Calculated properties

r2SCAN predicts that an In atom (bonded to 6 O; 3.92 Å from the defect) at an O vacancy with one H 3.7 Å away (charge -1; as H on metal; the missing O was bonded to 3 In; the metals nearest to the vacant site are In at 1.9 Å, In at 2.0 Å, In at 2.4 Å, In at 2.7 Å and Zn at 4.0 Å) in amorphous In-Zn oxide (In:Zn = 5:1) (remark: not checked against measurements; a learned potential made the glass; the structure isn't a minimum in HSE06; it may ionize in a larger cell; metals trap two of the electrons, and in HSE06 such forms are almost never as stable as charge +1; without the cell's charged background, about 0.2 eV higher per unit of positive charge; with the core hole its sign may differ) has an initial-state contribution to the In 1s binding energy shift from the average over In atoms in the defect-free film of -0.33 eV and an initial-state indium 1s core-electron binding energy minus that of the same atom without the defect of -0.63 eV.
r2SCAN predicts that an In atom (bonded to 6 O; 3.02 Å from the defect) at an O vacancy (charge +2; the missing O was bonded to 2 In and 1 Ga; nearest metals Ga at 2.0 Å, In at 2.2 Å, In at 2.6 Å, In at 3.0 Å and Ga at 3.4 Å) in non-crystalline In-Ga oxide of metal composition In:Ga = 2:1 (remark: not checked against measurements; a learned potential made the glass; without the cell's charged background, about 0.2 eV higher per unit of positive charge; with the core hole its sign may differ) has an initial-state contribution to the In 1s binding energy shift from the average over In atoms in the defect-free film of 0.15 eV and an initial-state indium 1s core-electron binding energy minus that of the same atom without the defect of -0.29 eV.
r2SCAN gives an In atom (bonded to 5 O; 3.42 Å from the defect) at interstitial H (charge -1; as H on metal; nearest metals Ga at 1.5 Å, Ga at 2.3 Å, Ga at 2.9 Å, Ga at 3.3 Å and In at 3.4 Å) in non-crystalline In-Ga oxide of metal composition In:Ga = 1:5 (remark: not checked against measurements; a learned potential made the glass; usually not the lowest form at this charge; without the cell's charged background, about 0.2 eV higher per unit of positive charge; with the core hole its sign may differ) an initial-state contribution to the In 1s binding energy shift from the average over In atoms in the defect-free film of 0.03 eV and an initial-state indium 1s core-electron binding energy minus that of the same atom without the defect of 0.24 eV.
r2SCAN gives an In atom (bonded to 4 O; 3.44 Å from the defect) at interstitial H (charge -1; as H on metal; nearest metals Zn at 1.9 Å, In at 1.9 Å, Zn at 2.1 Å, Zn at 2.2 Å and In at 3.4 Å) in amorphous indium gallium zinc oxide with an atomic ratio of In:Ga:Zn = 2:1:3 (remark: not checked against measurements; a learned potential made the glass; usually not the lowest form at this charge; includes a lasting rearrangement of the glass; without the cell's charged background, about 0.2 eV higher per unit of positive charge; with the core hole its sign may differ) an initial-state contribution to the In 1s binding energy shift from the average over In atoms in the defect-free film of 0.63 eV and an initial-state indium 1s core-electron binding energy minus that of the same atom without the defect of -0.11 eV.
r2SCAN gives an In atom (with a share of the trapped electrons; neighbours O at 2.15, 2.23 and 2.44 Å; H at 1.99 Å; nearest metal In at 2.95 Å; 1.55 Å from the defect) at an O vacancy with one H 2.6 Å away (charge -1; as H on metal; the missing O was bonded to 3 In; the metals nearest to the vacant site are In at 1.6 Å, In at 2.2 Å, In at 2.5 Å, In at 2.8 Å and Ga at 3.0 Å) in non-crystalline In-Ga oxide of metal composition In:Ga = 3:1 (remark: not checked against measurements; a learned potential made the glass; it may ionize in a larger cell; metals trap two of the electrons, and in HSE06 such forms are almost never as stable as charge +1; without the cell's charged background, about 0.2 eV higher per unit of positive charge; with the core hole its sign may differ) an initial-state contribution to the In 1s binding energy shift from the average over In atoms in the defect-free film of 0.52 eV and an initial-state indium 1s core-electron binding energy minus that of the same atom without the defect of 0.14 eV.
r2SCAN predicts that an In atom (bonded to 6 O; 3.05 Å from the defect) at interstitial H (charge -1; as H on metal; nearest metals In at 2.0 Å, In at 2.1 Å, In at 2.8 Å, In at 3.0 Å and Zn at 3.0 Å) in non-crystalline In-Zn oxide of metal composition In:Zn = 2:1 (remark: not checked against measurements; a learned potential made the glass; usually not the lowest form at this charge; includes a lasting rearrangement of the glass; without the cell's charged background, about 0.2 eV higher per unit of positive charge; with the core hole its sign may differ) has an initial-state contribution to the In 1s binding energy shift from the average over In atoms in the defect-free film of 0.24 eV and an initial-state indium 1s core-electron binding energy minus that of the same atom without the defect of 0.15 eV.
r2SCAN predicts that an In atom (bonded to 4 O; to 5 O without the defect; 2.32 Å from the defect) at an O vacancy (charge 0; the missing O was bonded to 4 In; nearest metals In at 1.8 Å, In at 1.9 Å, In at 2.3 Å, In at 2.8 Å and Zn at 3.8 Å) in amorphous In-Ga-Zn oxide (In:Ga:Zn = 3:1:1) (remark: not checked against measurements; a learned potential made the glass; the structure isn't a minimum in HSE06; includes a lasting rearrangement of the glass; with the core hole its sign may differ) has an initial-state contribution to the In 1s binding energy shift from the average over In atoms in the defect-free film of 0.24 eV and an initial-state indium 1s core-electron binding energy minus that of the same atom without the defect of -0.07 eV.
r2SCAN predicts that an In atom (bonded to 5 O; 3.74 Å from the defect) at interstitial H (charge -1; as H on metal; nearest metals Ga at 1.6 Å, Zn at 2.4 Å, Ga at 2.8 Å, Zn at 2.9 Å and Ga at 3.0 Å) in amorphous indium gallium zinc oxide with an atomic ratio of In:Ga:Zn = 1:4:1 (remark: not checked against measurements; a learned potential made the glass; usually not the lowest form at this charge; without the cell's charged background, about 0.2 eV higher per unit of positive charge; with the core hole its sign may differ) has an initial-state contribution to the In 1s binding energy shift from the average over In atoms in the defect-free film of 0.18 eV and an initial-state indium 1s core-electron binding energy minus that of the same atom without the defect of -0.05 eV.